First-principles data

- [Hf(H3SiO4)2(OH)2(H2O)2] in aqueous solution, octahedral, singlet, ligand bound by 2 O, protonated at O ×6; ligand, in any protonation state: silicate: B3LYP-D4/C-PCM with no outer waters shortest Hf–O(ligand) bond length 2.033 Å, longest bond length from Hf to the ligand's O 2.068 Å, minimum Hf–OH bond distance 2.014 Å, largest Hf–O(hydroxido) bond distance 2.038 Å, distance between hafnium and the coordinated water oxygen 2.300 Å